Computed values

1. F6LuZr (space group #225): DFT (PBEsol) density of states within about 0.2 eV of the Fermi level 1.008 states/eV per atom, elastic constant C11 236.2 GPa, elastic constant C12 12.36 GPa, elastic constant C44 -1.25 GPa, shear modulus (Hill average) 26.65 GPa, Young's modulus (Hill average) 72.55 GPa
2. Ag2CuSbTe4 (space group #121), -1% uniaxial deformation along [100]: r²SCAN+rVV10 density of states within about 0.2 eV of the Fermi level 0.343 states/eV per atom, energy relative to the unstrained cell 0.219 meV/atom, uniaxial stress, positive in tension -0.224 GPa